Computed values

compound & symmetry & theory & result \\
\hline
KInF4 & Pnma & r²SCAN & shear modulus 18.4 GPa; Young's modulus 46.2 GPa; Poisson ratio 0.25; density 3.78 g/cm³; hydrostatic bulk modulus 30.4 GPa; universal anisotropy index 1.4 \\
Sn$_4$SbTeSe$_2$ & P2/m, monoclinic & r²SCAN+rVV10 & formation energy -0.25 eV/atom \\
La$_7$Sb & Fm-3m, cubic & r²SCAN & mean Bader basin volume (La) 32.0 Å³; mean Bader basin volume (Sb) 42.5 Å³ \\
BaPd$_2$Sn$_5$ & Immm, orthorhombic & r²SCAN & nearest neighbours (Pd–Sn) 2.65 Å; nearest neighbours (Ba–Sn) 3.71 Å \\